[r2SCAN] benitoite-type BaTiGe3O9: V/N = 14.7 A^3/atom
[HSE06] BiCdO2Br (Cmcm, No. 63) (remark: without LO-TO splitting): highest-frequency Γ mode without LO–TO splitting = 576 1/cm
[HSE06] Be4P2Te (I-4m2, No. 119): net magnetic moment μ = 0.00 μB/atom
[phonons alone in PBEsol, at 300 K] HfTa3C4 (R-3m): electronic mean free path ℓ at T = 300 K = 5.4 nm
[r²SCAN+rVV10] YbAgSb2 (P4/nmm, No. 129): net magnetic moment μ = 0.00 μB/atom
[r2SCAN] MgTi3ON3 (P4/mmm, No. 123): V/N = 9.5 A^3/atom
[r2SCAN] NaSn (I213): heat of formation = -0.24 eV/atom; vs expt.: NaSn (I41/acd): formation enthalpy -12 kcal/mol (298 K)
[r2SCAN] Ti2Mn3NiC (P4/mmm, No. 123): heat of formation = 0.06 eV/atom
[HSE06] Ba3TaCuAs4 (P2_1/m, No. 11): theoretical band-gap energy = 1.04 eV
[r2SCAN] LiTiO(BO3) (Pnma, No. 62): net magnetic moment μ = 0.00 μB/atom
[r2SCAN] Ca2MgAl2 (Immm, No. 71): heat of formation = -0.19 eV/atom
[RPBE] Li2NiF4 (I4/mmm), compare: mixture: RPBE equilibrium volume = 10.87 A^3/atom, RPBE formation energy = -2.313 eV/atom, highest RPBE on-site magnetic moment = 1.60 Bohr magnetons